When a two-dimensional (2D) nanosheet of P (biaxially strained in-plane by +0.8%) is calculated with GGA-PBE, the ionization energy is 5.07 eV.